First-principles data

| crystal | symmetry | system | theory | remark | result |
|---|---|---|---|---|---|
| tetragonal ordered Ga<sub>0.5</sub>Al<sub>0.5</sub>Sb | #115 | selenium on the antimony site (Se<sub>Sb</sub>), ordered alloy, under the most favorable growth conditions for the defect, Δμ_Se = -1.61 eV and Δμ_Sb = -0.41 eV relative to the elemental phases | r2SCAN+rVV10 with HSE06 band edges + a hydrogenic model with r2SCAN's band mass | not checked against measurements | charge-state 0 formation energy (E<sub>F</sub> at the VB maximum) 1.27 eV |
| MgZnSe2 | P-4m2 | Au on Mg's site, an ordered alloy, in the growth that favours it most, with chemical potentials relative to the elements of 0 eV for Au and -2.77 eV for Mg | r2SCAN+rVV10 with HSE06 band edges | not checked against measurements | charge-state -1 formation energy (E<sub>F</sub> at the VB maximum) 2.48 eV; formation energy with the Fermi level at midgap 1.01 eV |